Computed values

With r²SCAN+rVV10, we obtain for CsAgMgS2 (space group Cmme) a cell volume per atom of 26.7 Å³ per atom.
Calculations on the nickel gallium arsenide Ni6GaAs (space group P4/mmm, #123) with r²SCAN yield a product of resistivity and electron mean free path along the least favourable axis of 25.1 ×10⁻¹⁶ Ω m² and a transport spin polarisation of 15 %.
Calculations on Sr3Zn4Sn2 intermetallic (space group C2/m, #12) with r²SCAN yield a shortest Zn–Zn bond length of 2.53 Å, a nearest-neighbour Zn–Sn distance of 2.72 Å and a nearest-neighbour Sr–Zn distance of 3.40 Å.
Calculations on Ti2Ir5Ge (space group Pbam) with r²SCAN yield a nearest-neighbour Ir–Ge distance of 2.55 Å and a nearest-neighbour Ti–Ir distance of 2.65 Å.
Calculations on the strontium copper platinum oxide Sr2CuPtO6 (space group R-3, #148) with r²SCAN yield an electronic density of states N(EF) with SO coupling of 0.58 per eV per atom.
Calculations on the francium palladium carbide Fr2PdC2 (space group P-3m1, #164) with r²SCAN yield an energy separation ΔE to the next valence band of 0.00 eV.
With r²SCAN, we obtain for cesium ruthenate (space group Pnma, #62) a nearest-neighbour Ru–O distance of 1.76 Å and a nearest-neighbour Cs–O distance of 3.02 Å.
Calculations on TbNiZn intermetallic (space group P-62m, #189) with r²SCAN yield an interband contribution to ε2 at 3 eV of 12 and an interband contribution to ε2 at 5 eV of 5.7.
Calculations on YInO3 (space group Pnma) with r²SCAN yield an electron DOS mass mde of 0.39 m₀, an effective density of states in the conduction band at 300 K of 6.2e+18 cm^-3, a ΔE to next CB of 2.07 eV, a mh* of 1.4 m₀, a mdh* of 1.5 m₀ and an effective density of states in the valence band at 300 K of 4.5e+19 cm^-3.
Calculations on K3SiS3 (space group C2/m, #12) with r²SCAN+rVV10 yield a second-order elastic constant C44 of 20.1 GPa, a second-order elastic constant C55 of 19.7 GPa, a second-order elastic constant C66 of 11.1 GPa, a second-order elastic constant C15 of 5.9 GPa, a second-order elastic constant C25 of 0.2 GPa and a second-order elastic constant C35 of 4.9 GPa.
Calculations on Ca2PtGeSi2 (space group Fmmm, #69) with r²SCAN yield a small-sphere absorption in water over the 400–700 nm range of 12 μm²/μm³ and a small-sphere absorption in water over the 700–1350 nm range of 8.5 μm²/μm³.
Calculations on SrPt2InSn (space group P21/m) with r²SCAN yield a Drude plasma frequency of 4.26 eV, an rms electron group velocity at EF of 6.29 ×10⁵ m/s, a ρλ of 18.0 ×10⁻¹⁶ Ω m², a minimum plasma frequency of 2.63 eV, a ħω_p (max) of 5.26 eV and an electrical resistivity times electron mean free path (ρ·λ) for transport along the best axis of 12.3 ×10⁻¹⁶ Ω m².